First-principles data

At the Boltzmann equation in r2SCAN, with C's mass set to 56 level, Lu4C3 (No. 220) (temperature: 600, mass of: C, mass: 56.0) shows a mean lattice thermal conductivity at 600 K by the Boltzmann equation in r2SCAN, with one element's mass changed of 1.62 W/(m K), a lattice thermal conductivity in its best direction at 600 K by the Boltzmann equation in r2SCAN, with one element's mass changed of 1.62 W/(m K), a lattice thermal conductivity in its worst direction at 600 K by the Boltzmann equation in r2SCAN, with one element's mass changed of 1.62 W/(m K), a ratio of the best direction's lattice thermal conductivity to the worst's at 600 K by the Boltzmann equation in r2SCAN, with one element's mass changed of 1.00, a mean lattice thermal conductivity with one isotope of each element at 600 K by the Boltzmann equation in r2SCAN, with one element's mass changed of 1.63 W/(m K) and a mean width of the phonons, as a share of their frequency, at 600 K by the Boltzmann equation in r2SCAN, with one element's mass changed of 3.8 %.